[PBEsol on r2SCAN+rVV10 geometries] free-standing (010) slab of polar orthorhombic (Pca21) Hf0.5Zr0.5O2 with 6 cation layers, polar axis c, Hf and Zr in alternate planes, 2×1 cell, bare, doped with 1 Ti for Hf per 53 Å² cell, dopants in the second cation layer (remark: the same calculation in r2SCAN+rVV10 missed its lab check): segregation energy from the film's middle (negative if favorable) = -0.367 eV per Ti
[RPBE//r2SCAN+rVV10] TiO2(001) (anatase, initially bare) after HCl adsorption to a surface coverage of 5.5 per square nanometer, 1.28 nm² supercell (remark: a rebuilt layer, which a real surface needn't reach; the starting surface has a lower form): shift of the vacuum level from the unmodified surface (against the potential deep in the slab) = 0.87 eV
[G0W0@ωB97X-D3(BJ)//ωB97X-D3(BJ)] gaseous OsO2F2, name: difluorodioxoosmium (remark: not checked against measurements): binding energy of occupied level 13 (counted from the highest, with levels of like energy grouped) = 31.6 eV, binding energy of occupied level 14 (counted from the highest, with levels of like energy grouped) = 36.6 eV
[r2SCAN with half a core hole] amorphous In-Ga-Zn oxide (In:Ga:Zn = 1:3:6), O atom (neighbours Ga at 1.83 Å (which has 4 O), Zn at 1.93 Å (4 O), Zn at 1.93 Å (4 O)), defect-free, quenched sample 7, 1 eV broadening, energy scale calibrated to ZnO's measured peak (remark: not checked against measurements; a learned potential made the glass): peak cross-section of the O K-edge absorption (1st of 2 peaks) = 0.78 Mb, peak cross-section of the O K-edge absorption (2nd of 2 peaks) = 1.36 Mb
[PBE0-D3(BJ)//ωB97X-D3(BJ)] the gas-phase ion-pair formation e⁻ + AsMe2(NHtBu) → AsMe(NHtBu)⁺ + CH3⁻ + e⁻ (remark: not checked against measurements): thermochemical threshold energy at 0 K = 8.93 eV
[r2SCAN on HSE06 geometries] hexagonal gallium mononitride, P–B complex (P_N–B_Ga), charge +1, spin 1/2, about Cs symmetry, nucleus: N with 1 B at 1.58 Å and 3 Ga at 2.00 to 2.09 Å, 2.87 Å from the atom with the most spin (remark: this charge is never the stable one): quadrupole coupling eQVzz/h of ¹⁴N = -1.00 MHz, net spin on the atom (in its Voronoi cell) = 0.092 electrons
[HSE06] C on O's site with added H near the interface of amorphous Al2O3 on amorphous InGaZnO4, 6.3 Å into the amorphous InGaZnO4 from interface 2 (remark: one site in one model; a metastable level; the glass itself may hold the carrier; the passivant doesn't stay bonded at the defect; includes a wider rearrangement of the stack; this method missed its lab check): transition level above valence band of amorphous InGaZnO4 (+4/+3) = 1.82 eV
[HISS] alpha-aluminum(III) oxide, As dopant on an Al site, net spin moment: 1 μB for charge -3, 0 μB for charge -4, metastable defect configuration for charge -3 (remark: one charge is never the lowest (negative U); an unsure charge correction; such values missed their lab check): vertical emission energy if radiative (electron capture at charge -3) = 0.12 eV, vertical photoionization energy (electron release from charge -4) = 3.83 eV, vertical emission energy if radiative (hole capture at charge -4) = 5.61 eV, vertical photoionization energy (hole release from charge -3) = 9.33 eV
[r2SCAN+rVV10] layered hexagonal phase of GaN with a gadolinium cation fraction of 33.3%, constrained to stay flat, epitaxially strained to the (0001) plane of the wurtzite phase at +1% biaxial strain, single Ga32Gd16N48 SQS: volume per cation site = 26.61 Å³, c/a ratio = 1.512, mean in-plane stress (positive if tensile) = -8.6 GPa
[RPBE//r2SCAN+rVV10] clean Al(111), reaction Cu(acac)2 → Cu(acac)* + acac* (dissociative adsorption), 1.10 nm² supercell (remark: not checked against measurements): reaction energy (from the separated reactants to the product) = -1.50 eV, reaction energy (from the separated reactants to the product, at the best site found) = -1.67 eV
[HSE06 on r2SCAN geometries] amorphous indium zinc oxide with an atomic In:Zn ratio of 5:1, In atom (bonded to 6 O at 2.11 to 2.38 Å), defect-free, melt-quenched sample 7 (remark: such values missed their lab check, which had only other elements; a learned potential made the glass): quadrupole coupling C_Q of ¹¹⁵In = -231 MHz
[r²SCAN] Janus monolayer NbOFCl of NbOI2 type with F on top and Cl on the bottom, antipolar ordering by rows (alternate rows reversed), polar-phase lattice (remark: not checked against measurements): energy relative to the polar form = -3.3 meV per 8-atom cell